crystal; case; theory; remark; result
amorphous In-Zn oxide (In:Zn = 1:5); "O atom (bonded to 4 Zn; 3.70 Å from the defect) at an O vacancy with one H 2.3 Å away (charge -1; as H on metal; the missing O was bonded to 1 In and 4 Zn; the metals nearest to the vacant site are Zn at 1.5 Å, Zn at 1.7 Å, Zn at 2.0 Å, Zn at 2.4 Å and In at 2.4 Å)"; HSE06 on r2SCAN geometries; "such values missed their lab check; a learned potential made the glass; it may ionize in a larger cell; metals trap two of the electrons, and in HSE06 such forms are almost never as stable as charge +1; the sign means little, as η is near 1"; quadrupole coupling C_Q of ¹⁷O 1.82 MHz
amorphous gallium zinc oxide with an atomic Ga:Zn ratio of 1:1; "O atom (bonded to 2 Ga and 1 Zn; 3.99 Å from the defect) at interstitial H (charge -1; as H on metal; nearest metals Ga at 1.5 Å, Zn at 2.1 Å, Ga at 2.7 Å, Zn at 2.9 Å and Ga at 3.1 Å)"; HSE06 on r2SCAN geometries; "such values missed their lab check; a learned potential made the glass; usually not the lowest form at this charge"; quadrupole coupling C_Q of ¹⁷O 5.85 MHz
amorphous In-Ga-Zn oxide (In:Ga:Zn = 2:3:1); "O atom (bonded to 2 In, 1 Ga and 1 Zn; 3.00 Å from the defect) at interstitial H (charge -1; as a hydroxyl; nearest metals Zn at 2.3 Å, Zn at 2.4 Å, In at 2.6 Å, Ga at 2.6 Å and Ga at 2.7 Å)"; LAK on r2SCAN geometries; "such values missed their lab check; a learned potential made the glass; metals trap two of the electrons, and in HSE06 such forms are almost never as stable as charge +1; includes a lasting rearrangement of the glass"; quadrupole coupling C_Q of ¹⁷O -2.09 MHz
amorphous mixed oxide of indium, gallium and zinc in the atomic proportions 2:1:2; "O atom (neighbours Zn at 1.86 Å (which has 4 O), Zn at 1.95 Å (4 O), In at 2.02 Å (5 O); 2.81 Å from the defect) at an O vacancy holding one H (charge -1; as H on metal; the missing O was bonded to 1 Ga and 3 Zn; nearest metals Zn at 1.7 Å, Ga at 2.1 Å, Zn at 2.5 Å, Zn at 2.8 Å and In at 2.8 Å)"; LAK on r2SCAN geometries; "such values missed their lab check; a learned potential made the glass; it may ionize in a larger cell; metals trap two of the electrons, and in HSE06 such forms are almost never as stable as charge +1; the sign means little, as η is near 1"; "quadrupole coupling C_Q of ¹⁷O 3.14 MHz; field-gradient asymmetry η 0.95"